Calculations on tetragonal barium strontium tantalum oxide (BaSrTa2O6) [P4/mmm] with r²SCAN yield an a-axis lattice constant of 4.058 Å and a lattice constant c of 8.136 Å.
Calculations on N substituting for Ge in GeSi7 [R3] (1 in 4) with GGA-PBEsol yield an a-axis lattice constant of 9.217 Å, a lattice constant c of 5.678 Å, an average distance from the impurity site to the 4 nearest atoms of 1.944 Å and a volume change per atom of -4.859 %.
With GGA-PBE, we obtain for monoclinic lutetium scandium nitride (LuSc2N3) [C2/m] an a-axis lattice constant of 5.647 Å, a length of lattice vector b of 9.770 Å and a lattice constant c of 3.254 Å.
With GGA-PBE, we obtain for rhombohedral magnesium zinc oxide (MgZnO2) [R-3m] (-1.6% biaxial epitaxial strain on (0001), i.e. {111} referred to the cubic parent cell) an a-axis lattice constant of 2.993 Å and a lattice constant c of 14.95 Å.
With LDA, we obtain for Ag_Cu (site 1 of 2) in kesterite Cu2ZnGeSe4 (1-in-8 replacement) an a-axis lattice constant of 5.549 Å, a lattice constant c of 10.92 Å, an average distance from the impurity site to the 4 nearest atoms of 2.526 Å and a volume change per atom of 1.532 %.
Calculations on P_As in trigonal In3AsSb2 [P-3m1] (1-in-4 replacement) with GGA-PBEsol yield an a-axis lattice constant of 4.077 Å, a lattice constant c of 10.68 Å, an average distance from the impurity site to the 6 nearest atoms of 2.766 Å and a volume change per atom of -0.786 %.
Calculations on GaAlP2 [R3m] with GGA-PBE yield an a-axis lattice constant of 3.895 Å, a lattice constant c of 19.08 Å, a density of 3.154 g/cm3, an average nearest-neighbor distance ⟨dNN⟩ of 2.383 Å and a mean Ga–neighbor distance (4 nearest neighbors) of 2.388 Å.
With GGA-PBEsol, we obtain for NaBi [P4/mmm] an a-axis lattice constant of 3.400 Å, a lattice constant c of 4.810 Å, a density of 6.929 g/cm3, an average nearest-neighbor distance ⟨dNN⟩ of 3.400 Å and a minimum nearest-neighbour distance of 3.400 Å. As measured, NaBi (P4/mmm) has a = 4.9 Å (L1_0, face-centred tetragonal cell) and a density of 6.65 g/cm³ (X-ray).